DFT results

When C on Si's site next to interstitial O in α-quartz SiO2 (P3221) (charge -1, spin 1/2, about C1 symmetry, nucleus: O with 1 C at 1.32 Å and 1 Si at 1.84 Å, part of the defect, 2.17 Å from the atom with the most spin) is calculated with r²SCAN on HSE06 geometries (remark: this charge is never the stable one; in a test radical the isotropic part was over 25% off the all-electron value), the ¹⁷O isotropic hyperfine coupling constant is -37.8 MHz and the uniaxial hyperfine constant b of the oxygen-17 nucleus (A∥ = a + 2b) is -31.6 MHz. When Co on Hf's site in monoclinic HfO2 (P21/c) (charge +2, spin 3/2, about C1 symmetry, nucleus: O with 1 Co at 1.84 Å and 2 Hf at 2.11 to 2.15 Å, 1.84 Å from the atom with the most spin) is calculated with PBEsol on HSE06 geometries (remark: a lower, rearranged state exists; the ground state is unsure; another electronic state than HSE06's), the ¹⁷O isotropic hyperfine coupling constant is -2.37 MHz, the uniaxial hyperfine constant b of the oxygen-17 nucleus (A∥ = a + 2b) is 3.86 MHz, the ¹⁷O nuclear quadrupole coupling e²Qq/h is -6.05 MHz and the spin density integrated over the atom's Voronoi cell is 0.108 electrons.